With r2SCAN, we obtain for Se substituting for Br (site 1 of 2) in Rb2WClBr5 (space group I4mm) (1 in 20) a lattice parameter along the a axis of 7.457 Å, a lattice parameter c of 10.26 Å, a mean distance between the dopant and the closest atom of 2.270 Å and a volume change per atom of 0.184 %.

Calculations on substitutional Hf on the Ta site in Nb2 Rh3 Ta1 (space group P4/mmm) (1 in 4) with HSE06 yield a substitutional energy of -0.1 eV.

Calculations on a neutral vacant S site (site 2 of 8) in ordered Hg0.375Zn0.625S (space group Pm) (32-atom cell, from the pure elements) with HSE06 (remark: doubtful: it includes the strain energy of another functional's geometry) yield a formation enthalpy of 1.2 eV.

With HSE06, we obtain for the (100) surface of Rb2CuAuCl6 (space group I4/mmm) (7.0 Å film) an average distance from each atom to its closest neighbor of 2.478 Å, a z_max − z_min of the slab's atomic positions of 6.946 Å and a minimum interatomic distance of 2.121 Å.